{"compound": "atomic O adsorbed on α-quartz SiO2(10-10) with 7.6 vicinal silanols per nm²", "system": "surface concentration 0.76E14 cm-2", "method": "ωB97M-V//r2SCAN+rVV10", "remark": "the same calculation in r2SCAN+rVV10 missed its lab check; at best metastable, as a reacted form is lower in r2SCAN+rVV10; a bond of the surface opens", "adsorption energy (negative if bound) [eV]": -1.08, "adsorption energy (against half a free O2 molecule) [eV]": 1.60}
{"compound": "CdS", "space_group": "P63mc, #186", "system": "I_2 stacking fault on (0001)", "method": "LDA on r2SCAN geometries", "fault energy [mJ/m²]": 4.6}
{"compound": "amorphous In-Ga-Zn-O (In:Ga:Zn = 4:1:1)", "system": "O atom (bonded to 2 Ga and 1 Zn; 3.21 Å from the defect) at interstitial H (charge +1; as a hydroxyl; nearest metals Zn at 2.5 Å, In at 2.6 Å, Ga at 2.6 Å, In at 2.7 Å and In at 3.0 Å)", "method": "LAK on r2SCAN geometries", "remark": "such values missed their lab check; a learned potential made the glass", "quadrupole coupling C_Q of ¹⁷O [MHz]": 3.88}
{"compound": "InGaZnO4", "space_group": "P2/m", "system": "Al on Ga's site next to interstitial F, Ga and Zn ordered in rows, charge +2, spin 3/2, about C1 symmetry, nucleus: F with 1 Al at 1.84 Å and 2 Zn at 2.01 to 2.03 Å, part of the defect, 2.28 Å from the atom with the most spin", "method": "HSE", "remark": "in a test radical the isotropic part was over 25% off the all-electron value", "isotropic ¹⁹F hyperfine coupling a [MHz]": 8.31, "axial ¹⁹F hyperfine coupling b (A∥ = a + 2b) [MHz]": -10.9}